Computed values

| Compound | Symmetry | Method | Remark | Ionisation energy by HSE06 at the most stable face [eV] | Electron affinity by HSE06 [eV] |
|---|---|---|---|---|---|
| (01-11) Y₂HgSe₂S₂ surface | P-3m1, #164 | HSE06, as a correction to r2SCAN+rVV10 | about 0.6 eV more on a face of like energy | 6.23 | 3.56 |
| (100) BaH₂S₄ surface | P2₁, #4 | HSE06, as a correction to r2SCAN+rVV10 | - | 5.30 | 2.93 |
| (0001) Cs₆Rb₈Si₄Te₃F₂₄ surface | R-3m, #166 | HSE06, as a correction to r2SCAN | from the mean of two faces 0.4 eV apart; about 0.3 eV more on a face of like energy | 3.36 | 0.26 |
| (001) NaSrTeF surface | P4/nmm, #129 | HSE06, as a correction to r2SCAN+rVV10 | - | 4.14 | 0.90 |